Calculated properties

According to r2SCAN+rVV10, tetragonal BaCdF4 (No. 141) has a net moment of 0.00 μB per atom.
At the HSE06+D3 level, trigonal In2Sb4Se9 (No. 165) shows a net moment of 0.00 μB per atom.
At the r2SCANh level, ZnWO4 (P2/c) shows a net moment of 0.00 μB per atom.
According to HSE06, La2ReO5 (I4/m) has a net moment of 0.00 μB per atom.
At the rev-vdW-DF2 level, rhombohedral Mo3N2 (No. 166) shows a net moment of 0.00 μB per atom.
According to r2SCAN, monoclinic SbTl (No. 12) has a net moment of 0.00 μB per atom.
At the r2SCAN level, tetragonal NdOSbZn (No. 129) (remark: 4f moments left out) shows a net moment of 0.00 μB per atom.
At the rev-vdW-DF2 level, CuC2N3 (Cmcm) shows a net moment of 0.00 μB per atom.
At the r2SCAN+U level, LiMnTiO4 (C2/c) shows a net moment of 0.00 μB per atom.
At the r2SCAN level, orthorhombic In3O5Rb (No. 62) shows a net moment of 0.00 μB per atom.
At the r2SCAN level, orthorhombic B4CoDy (No. 55) (remark: 4f moments left out) shows a net moment of 0.00 μB per atom.
At the HSE06 level, HgZnS2 (R3m) shows a net moment of 0.00 μB per atom.